formula; symmetry; method; result
YAuS₂; Pnma; r2SCAN shifted to the HSE06 gap; "refractive index n along [100] at λ = 589 nm 2.66; real part of the refractive index for E ∥ b at 589 nm 2.48; refractive index n_c at 589 nm 2.86"
AgGa₂AsSe₂; I4̄m2; r2SCAN+rVV10; "effective mass of holes in the a–b plane 0.60 m₀; hole effective mass along c 0.72 m₀"
V₃MoGa₂C₂; P3m1; DFT-r2SCAN; "average QTAIM atomic volume of V 9.5 Å³; average QTAIM atomic volume of Mo 13.5 Å³; average QTAIM atomic volume of Ga 17.4 Å³; average QTAIM atomic volume of C 10.2 Å³"
Ca₂Ag₅Zn₄; Fmmm; DFT-r2SCAN; "hyperbolic spectral bandwidth Δ(ħω) 0.00 eV; average interband ε₂ between 800 and 2500 nm 47"
Y₂AgZn₇; P4̄m2; DFT-r2SCAN; "imaginary part of the interband dielectric function at 3 eV 8.1; imaginary part of the interband dielectric function at 5 eV 7.3"
YPd8; I4/mmm; DFT-r2SCAN; "hyperbolic spectral bandwidth Δ(ħω) 0.00 eV; average interband ε₂ between 800 and 2500 nm 40"
ordered TiNiCuIn₀.₅Al₀.₅; P4̄m2; DFT-r2SCAN; "shortest Ni–Al distance 2.54 angstrom; shortest Ti–Cu distance 2.54 angstrom; shortest Ti–Ni distance 2.54 angstrom; shortest Cu–In distance 2.68 angstrom"
CdPaI₂F₆; Cmmm; r2SCAN+rVV10; "absorption cross section per unit volume of a small sphere in water from 400 to 700 nm 30 μm²/μm³; absorption cross section per unit volume of a small sphere in water from 700 to 1350 nm 1.1 μm²/μm³"
UReC2; Pnma; DFT-r2SCAN; "shear modulus of elasticity 145 GPa; tensile modulus 370 GPa; negative ratio of transverse to axial strain 0.28; crystallographic density D_x 15.1 g/cm^3; K 275 GPa; universal elastic anisotropy index 0.10"
Ir₄Zn₂GaGe; P4/mmm; DFT-r2SCAN; density of states at the Fermi energy 0.16 per eV per atom
K₃MnBrF₆; P4/mbm; r2SCAN+U; saturation magnetic polarisation J_s 0.17 T
Na₂CoCuH₆; P3̄m1; DFT-r2SCAN; energy spacing of the two uppermost valence bands 0.00 eV
La₆Ni₄RuAl₃Sn; P6̄m2; DFT-r2SCAN; "imaginary part of the interband dielectric function at 3 eV 14; imaginary part of the interband dielectric function at 5 eV 7.4"
Pd₃Pt₃In; P6₃/m; DFT-r2SCAN; "palladium 4d density of states at the Fermi energy per eV per palladium atom 1.44; platinum 5d density of states at the Fermi energy per eV per platinum atom 1.41; indium 5s density of states at the Fermi energy per eV per indium atom 0.091; indium 5p density of states at the Fermi energy per eV per indium atom 0.22"
ZrAg₂; P6/mmm; DFT-r2SCAN; V/N 18.6 Å3/atom
Y4RuAu; C2/c; DFT-r2SCAN; "imaginary part of the interband dielectric function at 0.5 eV 69; imaginary part of the interband dielectric function at 0.75 eV 47; imaginary part of the interband dielectric function at 1 eV 31; imaginary part of the interband dielectric function at 1.25 eV 25; imaginary part of the interband dielectric function at 1.5 eV 21; imaginary part of the interband dielectric function at 2 eV 14"
C₁₁H₉N₅S; P1̄; r2SCAN+rVV10; "elastic stiffness constant C11 18.2 GPa; elastic stiffness constant C12 4.4 GPa; elastic stiffness constant C13 3.7 GPa; elastic stiffness constant C22 26.5 GPa; elastic stiffness constant C23 25.7 GPa; elastic stiffness constant C33 59.5 GPa"
TlAg(BF₄)₂; R3̄; DFT-r2SCAN; "shortest B–F distance 1.40 angstrom; shortest Ag–F distance 2.49 angstrom; shortest Tl–F distance 2.99 angstrom"
MgAg₅; C2/m; DFT-r2SCAN; "R(450 nm) 79 %; R(550 nm) 93 %; R(633 nm) 95 %; R(650 nm) 95 %"
Li₂SrNpF₈; C2; r2SCAN shifted to the HSE06 gap; "photon energy hν at the 1 per micron onset of direct absorption 4.20 eV; calculated optical absorption onset relative to E_g 0.14 eV; photon energy hν at the 10 per micron onset of direct absorption 7.09 eV; optical absorption coefficient for vertical transitions at a wavelength of 589 nm 0.00 per μm; ideal solar cell efficiency η (thickness L = 0.5 μm, direct absorption) 0.0 %"
ordered BaTe₀.₇₅S₀.₂₅; Pmmm; r2SCAN+rVV10; "shear modulus of elasticity 20.1 GPa; tensile modulus 50.6 GPa; negative ratio of transverse to axial strain 0.26; crystallographic density D_x 4.93 g/cm^3; K 34.9 GPa; universal elastic anisotropy index 1.4"
Ba₆AgP; P3̄1c; DFT-r2SCAN; formation enthalpy -0.41 eV atom⁻¹
BaMg₂Ga₄Al; R3̄m; DFT-r2SCAN; "barium 5d density of states at the Fermi energy per eV per barium atom 0.58; gallium 4s density of states at the Fermi energy per eV per gallium atom 0.11; gallium 4p density of states at the Fermi energy per eV per gallium atom 0.33; aluminum 3p density of states at the Fermi energy per eV per aluminum atom 0.25"
CsMgPS₄; P2₁/m; r2SCAN+rVV10; "Cs 5p electron count per atom (filled states) 6.0; Cs 5p-band center vs. VBM (occupied states) -7.75 eV; P 3p electron count per atom (filled states) 2.8; S 3p electron count per atom (filled states) 4.8; S 3p-band center vs. VBM (occupied states) -2.18 eV"